DFT results

FeRh2In (Fm-3m), (110) surface, 6.5 Å film by r2SCAN+rVV10 (remark: doubtful: it includes the strain energy of another functional's geometry) => surface energy 1.96 J m-2
Zn₂CdSe₂Te (P3m1), (11-20) face, 4.2 Å thick film by rev-vdW-DF2 (remark: doubtful: it includes the strain energy of another functional's geometry) => surface energy 0.33 J m-2
high-pressure orthorhombic FeP₄, (010) face, 10.1 Å thick film by LDA (remark: doubtful: it includes the strain energy of another functional's geometry) => surface energy 2.19 J m-2
Mn4Fe2PtNi3 (P4mm), (110) surface, 6.0 Å film by HISS (remark: doubtful: it includes the strain energy of another functional's geometry) => surface energy 1.44 J m-2
MnTiSb (Pnma), (010) face, 3.8 Å thick film by r2SCAN (remark: doubtful) => surface energy 1.11 J m-2
HfZr2NbN4 (P4/mmm), (110) surface, 11.2 Å film by r2SCAN => surface energy 1.50 J m-2
MoTi₄HfN₆ (C2/m), (100) face, 4.5 Å thick film by HSE06 (remark: doubtful: it includes the strain energy of another functional's geometry) => surface energy 2.81 J m-2
AlNi₇ (I4/mmm), (100) face, 5.2 Å thick film by r2SCAN+rVV10 (remark: doubtful: it includes the strain energy of another functional's geometry) => surface energy 2.82 J m-2
Sn₆Co₆Ti (P6/mmm), (10-11) face, 4.0 Å thick film by SevenNet-0 (machine-learned potential) => surface energy 1.02 J m-2
Ru₂Ag₃LiO₆ (C2/m), (010) face, 4.4 Å thick film by BEEF-vdW (remark: doubtful: it includes the strain energy of another functional's geometry) => surface energy 1.06 J m-2
AuPb₂I₇ (P-1), (100) face, 17.3 Å thick film by r2SCAN+SOC (remark: doubtful: it includes the strain energy of another functional's geometry) => surface energy 0.08 J m-2
Hf2VC3 (P-3m1), (10-10) surface, 8.2 Å film by PET-OMat-S (machine-learned potential) => surface energy 2.49 J m-2
NiAs-type TiSe (P6₃/mmc), (11-20) face, 10.1 Å thick film by LDA (remark: doubtful: it includes the strain energy of another functional's geometry) => surface energy 1.30 J m-2
Al₂ZnAu₈ (P-1), (100) face, 9.0 Å thick film by HSE06 (remark: doubtful: it includes the strain energy of another functional's geometry) => surface energy 0.95 J m-2
Ga₂Pt₂SrBa (P-3m1), (11-20) face, 8.7 Å thick film by optB88-vdW (remark: doubtful: it includes the strain energy of another functional's geometry) => surface energy 0.87 J m-2
Pd2Ni3GeSi3 (Amm2), (010) surface, 10.7 Å film by vdW-DF3-opt2 (remark: doubtful: it includes the strain energy of another functional's geometry) => surface energy 1.70 J m-2
Ti6CBi2 (I4/mmm), (101) surface, 14.5 Å film by MACE-MPA-0 (machine-learned potential) => surface energy 1.27 J m-2
Sc5GaTe4 (I4/m), (110) surface, 12.9 Å film by LDA (remark: doubtful: it includes the strain energy of another functional's geometry) => surface energy 0.74 J m-2
In₂Ag₃La (P6₃/mmc), (10-10) face, 8.3 Å thick film by vdW-DF3-opt1 (remark: doubtful: it includes the strain energy of another functional's geometry) => surface energy 0.98 J m-2
Sr₅BaO₆ (C2/m), (010) face, 16.5 Å thick film by HSE06 => surface energy 1.29 J m-2
SrPdSb (P63/mmc), (11-20) surface, 6.7 Å film by PET-OMat-S (machine-learned potential) => surface energy 0.79 J m-2
NiIrY₂ (Amm2), (010) face, 7.7 Å thick film by PBEsol => surface energy 1.48 J m-2
BaRh2Zn (R3m), (11-20) surface, 8.7 Å film by HISS+SOC (remark: doubtful: it includes the strain energy of another functional's geometry) => surface energy 1.12 J m-2
TiHfCN (P4/mmm), (110) surface, 11.0 Å film by PBEsol => surface energy 1.71 J m-2